Calculated properties

Compound; Space group; Method; Result
CuZn2; C2/m, #12; r2SCAN meta-GGA; "absorptive part of the interband relative permittivity at 0.5 eV 67; absorptive part of the interband relative permittivity at 0.75 eV 21; absorptive part of the interband relative permittivity at 1 eV 7.7; absorptive part of the interband relative permittivity at 1.25 eV 3.8; absorptive part of the interband relative permittivity at 1.5 eV 2.5; absorptive part of the interband relative permittivity at 2 eV 6.4"
Zr5Sb3; Pnma; r2SCAN meta-GGA; "C11 182 GPa; C12 90.1 GPa; C13 66.9 GPa; C22 172 GPa; C23 94.2 GPa; C33 170 GPa"
Ni5SnSb; P4/mmm; r2SCAN meta-GGA; bulk modulus K 162 GPa
YFeSn2; P-1, #2; r2SCAN meta-GGA; "Y 4d PDOS at E_F (states/eV/Y atom) 0.26; Fe 3d PDOS at E_F (states/eV/Fe atom) 0.45; Sn 5s PDOS at E_F (states/eV/Sn atom) 0.016; Sn 5p PDOS at E_F (states/eV/Sn atom) 0.14"
BiNiO4; I41md; r²SCAN+U; "ab-plane effective electron mass 0.52 m_0; electron m* (∥ c) 0.47 m_0"
Sr4SnTe5; I4, #79; r²SCAN+rVV10; atomic volume 36.3 Å^3/atom
Ca5Ga2; Ibam; r2SCAN meta-GGA; "Ga 4s orbital occupancy per atom 1.6; centroid of the occupied Ga 4s PDOS (E_F = 0) -5.63 eV; Ga 4p orbital occupancy per atom 3.9; centroid of the occupied Ga 4p PDOS (E_F = 0) -0.96 eV"
monoclinic WP2; -; r2SCAN meta-GGA; "unscreened free-electron (Drude) plasma energy 2.90 eV; lowest unscreened intraband plasma energy over electric-field directions 2.12 eV; solar absorptance α_s (opaque) 55 %; VLT (10 nm film) 26 %; hyperbolic bandwidth 0.00 eV; mean interband ε″ (800–2500 nm) 17"